crystal; system; functional; remark; d_H-Zn (new bond, product) [Å]
fluorinated hexagonal wurtzite (P6_3mc) ZnO(10-10) with 11.9 F/nm²; ligand transfer F* + SiHCl(CH3)2 → H* + SiFCl(CH3)2, which hands H to a top Zn atom (originally bonded to 4 F and 1 O), 1.34 nm² cell; r2SCAN+rVV10; "other bonds change too; the surface is metastable, as it has a lower form"; 1.57